First-principles data

1. monoclinic CsTbS₂ (C2/c, #15): DFT (r2SCAN) heat of formation -1.9 eV/atom
2. orthorhombic K₃MnS₄ (Fmm2, #42): DFT (PBE) heat of formation -0.9 eV/atom
3. Fe3F8 (C2/m): r2SCAN+U maximum local magnetic moment 4.03 μ_B, Js 0.49 T, energy by which FM order is favored over the best competing order -36 meV per magnetic atom
4. CaZnGe (Pnma): hybrid DFT (HSE06) ρ 4.76 g/cm3, decomposition energy (negative if stable) 18 meV per atom
5. orthorhombic Ca₂Pt₂Ag (Immm, #71): DFT (r2SCAN) heat of formation -0.8 eV/atom
6. triclinic LiFe₂O₃ (P1̄, #2): hybrid DFT (HSE06) maximum local magnetic moment 3.75 μ_B, Js 0.00 T
7. triclinic KSi₂BO₆ (P1, #1): DFT (r2SCAN) r2SCAN electronic dielectric constant 2.41
8. hexagonal LiBrO₄·3H₂O (P6₃mc, #186): r2SCAN+D4 net magnetic moment μ 0.0 Bohr magnetons per atom
9. TiGeI6 (R-3): rev-vdW-DF2 net magnetic moment μ 0.0 Bohr magnetons per atom
10. orthorhombic NbSi (Pnma, #62): DFT (r2SCAN) heat of formation -0.6 eV/atom
11. monoclinic Li₆C₂O₇ (C2/m, #12): a learned potential, which relaxed it where DFT didn't equilibrium volume predicted by a machine-learned interatomic potential 9.37 Å³/atom, formation energy ΔEf predicted by a machine-learned interatomic potential (MLIP) for its own relaxed structure -2.060 eV/atom, energy above the hull after geometry optimization with a machine-learning force field alone 62 meV per atom
12. CaIn2Bi2 (P63/mmc): DFT (PBE) net magnetic moment μ 0.0 Bohr magnetons per atom
13. monoclinic Li₄FeCr₃O₈ (C2/m, #12): r2SCAN+U mean atomic volume 9 Å³/atom
14. MnMo5O12 (P-1): r2SCAN+U calculated bandgap 0.0 eV
15. RaCu2S2 (I4/mmm): HSEsol heat of formation -1.1 eV/atom
16. trigonal NaCuFe₂O₄ (P3̄m1, #164), element: Fe: PBEsol+U+V average linear-response Hubbard U 5.88 eV, average intersite interaction V with the ligands from linear-response theory 0.91 eV, d-projected weight at the valence-band maximum (VBM) within PBEsol+U+V 77 %
17. monoclinic Zn₂(OH)₄·3H₂O (C2, #5): DFT (r2SCAN) heat of formation -1.1 eV/atom
18. FeSb3 (R-3c): DFT (PBE) net magnetic moment μ 0.3 Bohr magnetons per atom
19. trigonal Li₂Pt(OH)₆ (P3̄, #147): r2SCAN+D4 mean atomic volume 7 Å³/atom
20. tetragonal Ag₂WSe₄ (I4̄2m, #121): r2SCAN+rVV10 heat of formation -0.2 eV/atom
21. La2InSe4Cl (Pbam): r2SCAN+rVV10 mean atomic volume 25 Å³/atom
22. K3Ca2Y3Se8 (Pm), gap: HSE06, wavelength: 589, thickness: 500: r2SCAN+rVV10 with independent particles and HSE06's gap, at 589 nm sub-direct-gap refractive index n(589 nm) 2.41, Δn at 589 nm (for hν < direct Eg) 0.090
23. orthorhombic Ar₂K₂PtS₂ (Cmmm, #65): DFT (r2SCAN) ρ 3.36 g/cm3, decomposition energy (negative if stable) 210 meV per atom, E_coh 2.50 eV/atom
24. orthorhombic LaGdFe₂O₆ (Pmn2₁, #31): r2SCAN+U mean atomic volume 12 Å³/atom
25. tetragonal NaAlH₄ (I4₁/a, #88): DFT (PBE) bulk modulus 18 GPa
26. HoMg3Au4 (Im-3m): vdW-DF3-opt2 mean atomic volume 19 Å³/atom
27. orthorhombic Fe₃BO₆ (Pnma, #62): hybrid DFT (HSE06) calculated min. direct gap 3.15 eV, ρ 4.77 g/cm3
28. hexagonal Co₂Ge (P6₃/mmc, #194): DFT (r2SCAN) ρ 9.16 g/cm3, decomposition energy (negative if stable) 138 meV per atom, E_coh 4.38 eV/atom, N(EF) 0.62 per eV per atom; vs experiment: density = 8.91 g/cm³ (hexagonal, theoretical)
29. orthorhombic InVBr₃ (Cmcm, #63): r2SCAN+rVV10 maximum local magnetic moment 2.46 μ_B, Js 0.00 T, energy by which FM order is favored over the best competing order -140.4 meV per magnetic atom
30. orthorhombic LiAgAl₂S₄ (Pmn2₁, #31): DFT (r2SCAN) heat of formation -1.2 eV/atom
31. tetragonal Cs₂NbHO₃ (I4mm, #107): DFT (r2SCAN) ρ 5.24 g/cm3, decomposition energy (negative if stable) 36 meV per atom
32. LiScSi₂O₆ pyroxene (C2/c, #15): an optimally tuned hybrid (PBE-based) calculated smallest vertical gap minus fundamental gap at the optimally tuned hybrid level 0.13 eV, tuned short-range exact-exchange mixing parameter 35.4 %, spread of the WF selected for tuning 0.90 Å²